r2SCAN on r2SCAN+rVV10 geometries predicts that a C atom (in CH3AlCl; bonded to 3 H and Al) of the adsorbed product of the step N-H* + AlMe2Cl → N-AlMeCl* + CH4 on NH₂/NH-terminated β-Si₃N₄(0001) with 6.0 NH₂ nm⁻² and 6.0 NH nm⁻² (areal coverage of 0.67 per square nanometer) (remark: the product may have lower forms) has a C Bader charge (ground state) of -0.65 e, a Bader charge of C with the core hole (hole charge included) of -1.32 e and a ΔN_Bader of the adsorbate (core-hole state minus ground state, overestimates charge transfer) of 0.14. r2SCAN on r2SCAN+rVV10 geometries gives a C atom (bonded to 3 H and O) of intact adsorbed MeOH on pristine C54 TiSi₂(001) (areal coverage of 0.64 per square nanometer) (remark: the thin slab distorts; the surface is metastable, as it has a lower form) a C Bader charge (ground state) of 0.39 e, a Bader charge of C with the core hole (hole charge included) of -0.68 e and a ΔN_Bader of the adsorbate (core-hole state minus ground state, overestimates charge transfer) of 0.48.